DFT results

F-terminated Si(100)-(2×1) (one F per dimer atom), etch step F(g) → F (on the site's neighbour Si), with the surface's Si-Si parted (the first reaction of F• near the Si-Si back bond of (*Ge)(*Si)(*SiF)SiF; Ge in place of one of the site's Si neighbours), in-plane cell area of 1.18 nm² / r²SCAN+rVV10 / zero-point vibrational energy (ZPVE) contribution to the reaction energy from isolated reactants to product 0.05 eV
bare Ge(111), with adatoms and rest atoms (2×2), etch step ClF3(g) → ClF (near the surface, with no covalent bond to it) + 2 F (each on 1 Ge) (ClF3 breaking its Cl-F bond), in-plane cell area of 1.66 nm² / r²SCAN+rVV10 / zero-point vibrational energy (ZPVE) contribution to the reaction energy from isolated reactants to product 0.00 eV